DFT results

* bare W(100), one impact of a neutral 15 eV He atom, incident along the normal, on a line that passes 0.55 Å from W at the top and 1.49 Å from W 1.5 Å below the top, slab at 0 K: r2SCAN molecular dynamics (remark: one trajectory, not a mean) maximum depth reached by the incident He (zero at the highest slab atom, positive into the slab) -0.92 Å, closest approach d_min of the incident particle to any W atom 1.14 Å, maximum recoil energy of any W target atom 0.80 eV